chalcopyrite copper aluminum diselenide, +1.5% uniaxial strain along [110] / HSE06 / lattice constant a 5.680 Å / lattice constant c 10.95 Å / density 4.674 g/cm³ / mean distance to the nearest neighbour 2.414 Å / shortest distance from Se to its first shell of neighbours 2.402 Å / longest distance from Se to its first shell of neighbours 2.461 Å; vs observed: unstrained CuAlSe2 (chalcopyrite, I-42d): a = 5.6, c = 10.91 Å, density = 4.7 g/cm³
In5AlAs6 (space group P3m1) / r²SCAN / energy of formation -0.41 eV/atom
Bi2S2Te (space group C2/m), +1.5% uniaxial strain along [100], other dimensions held / HSE06+D3(BJ) (remark: without LO-TO splitting) / top optical phonon 252 cm-1
LiFe2IO6 (space group R3) / vdW-DF2 / calculated band gap 0.86 eV